First-principles data

compound, symmetry, case, theory, remark, result
Ir1 P1 Ti1, No. 157, "point defect S_P (9-fold site), 1 out of 9", DFT-HSE06, -, theoretical energy separation between the highest filled and lowest empty states 0.000 eV
Au1 Cu1 F5, No. 15, "point defect V_Cu (q = 0), 28-atom supercell", DSH, -, theoretical energy separation between the highest filled and lowest empty states 2.619 eV; net spin magnetisation per cell 1 μ_B; largest on-site spin moment 0.916 μ_B
YPdAs, P31m, "Mg substituting for As (next to 3 Pd and 6 Y), 1 in 9", DFT-HSE06, -, theoretical energy separation between the highest filled and lowest empty states 0.000 eV
Co2 Ni1 Rb2 S4, No. 69, "point defect V_Co (q = 0), 36-atom supercell", DFT-PBEsol, -, theoretical energy separation between the highest filled and lowest empty states 0.000 eV
WMo3S2Te6, Cm, "neutral Mo-on-Te antisite (site 2 of 6), 24-atom cell", r2SCANh, -, theoretical energy separation between the highest filled and lowest empty states 0.061 eV
Au1 K1 P1 Rb1, No. 11, "point defect Pb_Au, 1 out of 8", DFT-HSE06, -, theoretical energy separation between the highest filled and lowest empty states 0.000 eV
As3 Ga7 Sb4, No. 8, -, DFT (LDA), -, theoretical energy separation between the highest filled and lowest empty states 0.000 eV
β-arsenic telluride, No. 166, "point defect Rh_Te (6-fold site), 1 out of 21", HSE06+D3(BJ), -, theoretical energy separation between the highest filled and lowest empty states 0.000 eV
Mg2 Ni1 O4, No. 74, "point defect Au_Ni, 1 out of 8", DFT-r2SCAN, -, theoretical energy separation between the highest filled and lowest empty states 0.000 eV
As1 Sr1, No. 71, "point defect V_As (q = 0), 32-atom supercell", DFT-PBEsol, -, theoretical energy separation between the highest filled and lowest empty states 0.000 eV
413 MAX phase Ti4AlN3, -, "point defect Mn_Ti (3-fold site), 12.5% Mn substitution", DFT-HSE06, "doubtful: the moment doesn't fit the electron count, so bands are partly filled on this k-mesh", theoretical energy separation between the highest filled and lowest empty states 0.000 eV; net spin magnetisation per cell 0.776 μ_B; largest on-site spin moment 1.165 μ_B
Bi3Te2S, P-3m1, "Ni substituting for Bi (next to 3 S), 1 in 18", rVV10, "doubtful: the moment doesn't fit the electron count, so bands are partly filled on this k-mesh", theoretical energy separation between the highest filled and lowest empty states 0.000 eV
SrSiO3, Pm-3m, "Mo substituting for Sr, 1 in 7", DD-r2SCANH, -, theoretical energy separation between the highest filled and lowest empty states 3.490 eV; net spin magnetisation per cell 4 μ_B; largest on-site spin moment 3.258 μ_B
cubic magnesium germanide, -, "point defect Re_Mg, 1 out of 16", HSE12s, "doubtful: a hybrid seldom loses a moment, so this one has probably kept a false state from its start", theoretical energy separation between the highest filled and lowest empty states 0.000 eV; net spin magnetisation per cell 0.000 μ_B; largest on-site spin moment 0.000 μ_B
Pb2Sn3HgS6, P1, "Al substituting for Sn (site 2 of 3), 1 in 9", N12, -, theoretical energy separation between the highest filled and lowest empty states 0.000 eV
Chevrel-phase Mo3Se4, -, "point defect Cu_Mo, 1 out of 12", DFT-HSE06, -, theoretical energy separation between the highest filled and lowest empty states 0.000 eV